First-principles data

## MnFe2Pd3Ni6 (Pm), uniaxial [001] strain of +1.5%
PBEsol results
lattice constant a: 5.147 Å
lattice constant b: 3.590 Å
lattice constant c: 8.217 Å
density: 9.695 g/cm³
mean distance to the nearest neighbour: 2.499 Å
shortest distance from Pd to its first shell of neighbours: 2.501 Å

## GaAlB2As4 (Pmm2)
PBEsol results
formation energy: 0.45 eV per atom